Calculated properties

## Ir (Fm-3m), free-standing 0.67 nm thick (111) film, 3 atomic layers, 300 K, current along [1-21]
PBEsol + non-self-consistent spin-orbit coupling on rescaled r²SCAN geometries results
remark: not checked against measurements
Sharvin conductance per unit width: 17.0 G₀/nm
ballistic conductance per unit area: 1.98 ×10¹⁵ S/m²
per-area ballistic conductance ratio (G/A)/(G/A)_bulk: 1.03
(σ/τ)/(σ/τ)_bulk at equal constant τ: 0.701

## the reaction chain-C6* → CCCCC* + C* on Al-terminated γ-TiAl(110), chain-C6: a chain of bare carbon atoms
harmonic transition-state theory on RPBE//rev-vdW-DF2 results
remark: the surface itself rearranges; a much lower path may exist
log10 k$_f$(200 °C) in s⁻¹: -1.6
log10 k$_f$(300 °C) in s⁻¹: 1.0
log10 k$_f$(400 °C) in s⁻¹: 2.8
base-10 logarithm of the per-site reverse rate constant in s⁻¹ at 300 °C and unit coverages: -1.3

## amorphous In$_2$O$_3$, In atom (bonded to 6 O; 3.51 Å from the defect) at an O vacancy holding two H (charge 0; as two H on metals; the missing O was bonded to 4 In; nearest metals In at 2.0 Å, In at 2.1 Å, In at 2.9 Å, In at 3.2 Å and In at 3.6 Å)
HSE06 on r²SCAN geometries results
remark: such values missed their lab check, which had only other elements; a learned potential made the glass; the structure isn't a minimum in HSE06
C_Q(¹¹⁵In): -200 MHz

## Ta at the Σ17 (530)[001] symmetric tilt grain boundary in bcc Mo, one solute atom per 0.87 nm²
PBEsol results
remark: only its sign in r2SCAN was checked against measurements
ΔW$_{sep}$ per solute atom (Rice-Wang), as-cleaved solute site, negative for embrittlement: 0.13 eV